Calculated properties

Formula & Symmetry & Theory & Remark & Energy of mixing from ScGa2AlN4 and ScGa2YN4 in the P-42m structure [meV/atom] \\
\hline
tetragonal Sc$_{2}$Ga$_{4}$YAlN$_{8}$ & I-4m2 & DFT-PBE & doubtful: it includes the strain energy of another functional's geometry & 28.86 \\